{"compound": "MgO", "space_group": "Fm-3m", "system": "Na on Mg's site next to Sc on Mg's site", "method": "DFT-r2SCAN", "remark": "at or just beyond a band edge in HSE06", "acceptor ionization energy (0/1-) [eV]": 5.95}
{"compound": "CeCu2Zn3(10-11) surface", "space_group": "P6/mmm, #191", "system": "top layer Zn, then Cu and, on the other side, top layer Cu, then CeZn2", "method": "DFT-r2SCAN", "mean surface energy γ [J/m^2]": 1.40, "average tensile surface stress (τ_11 + τ_22)/2 [N/m]": 0.5}
{"compound": "Cr0.5Zr0.5N", "space_group": "Fm-3m", "system": "random alloy", "method": "DFT-r2SCAN", "ΔE_f [eV/atom]": -1.28}
{"compound": "As3Ga4N", "space_group": "P-43m, #215", "system": "As and Ga on each other's sites, charge: 0", "method": "DFT-r2SCAN", "site-exchange energy for two neighboring atoms [eV]": 2.47}
{"compound": "Ge2SeS", "space_group": "P21/m", "system": "S and Se on each other's sites, charge: 0", "method": "r2SCAN+rVV10", "site-exchange energy for two neighboring atoms [eV]": -0.02}
{"compound": "GaNi2Y2(011) surface", "space_group": "Immm, #71", "system": "top layer Y, then Ni", "method": "DFT-r2SCAN", "mean tensile surface stress (τ_11 + τ_22)/2 [N/m]": 1.7}
{"compound": "CuTe2Y", "space_group": "P3m1, #156", "system": "holmium-on-yttrium substitution (Ho_Y), optimal growth conditions for forming the defect", "method": "r2SCAN+rVV10 with HSE06 band edges", "formation energy (E_F = E_g/2) [eV]": 0.05}
{"compound": "V2IrB2", "space_group": "Pnnm", "system": "dilute O solute on B's site", "method": "DFT-r2SCAN", "remark": "with a chemical potential of -0.67 eV for the replaced atom", "solution energy referenced to the solute's elemental chemical potential [eV]": -0.34}